Simulation summary

According to r²SCAN + T-matrix and Boltzmann transport, vanadium at the silicon position in 4H-SiC (polytype 4H, cubic (k) Si site, charge state +1, N_def = 1E20 cm^-3, carrier scattering of phonons omitted) (remark: this method missed its lab check on dopants that give free carriers; the defect's scattering is probably a little low) has an average phonon-defect scattering rate at 2 THz due to force-constant changes only of 0.13 ns⁻¹, an average phonon-defect scattering rate at 3 THz due to force-constant changes only of 0.63 ns⁻¹, an average phonon-defect scattering rate at 4 THz due to force-constant changes only of 2.0 ns⁻¹, an average phonon-defect scattering rate at 6 THz due to force-constant changes only of 9.6 ns⁻¹, an average phonon-defect scattering rate at 8 THz due to force-constant changes only of 43 ns⁻¹ and an average phonon-defect scattering rate at 12 THz due to force-constant changes only of 32 ns⁻¹.

According to PBEsol (partly with r²SCAN force constants) + T-matrix and Boltzmann transport, the magnesium interstitial in AlN (defect charge +2, concentration 1e20 cm⁻³, carrier-phonon scattering not included) (remark: the same calculation in r2SCAN missed its lab check on dopants that give free carriers; the defect's scattering is probably a little low) has an average phonon-defect scattering rate at 2 THz due to force-constant changes only of 0.26 ns⁻¹, an average phonon-defect scattering rate at 3 THz due to force-constant changes only of 1.5 ns⁻¹, an average phonon-defect scattering rate at 4 THz due to force-constant changes only of 5.7 ns⁻¹, an average phonon-defect scattering rate at 6 THz due to force-constant changes only of 120 ns⁻¹, an average phonon-defect scattering rate at 8 THz due to force-constant changes only of 140 ns⁻¹ and an average phonon-defect scattering rate at 12 THz due to force-constant changes only of 190 ns⁻¹.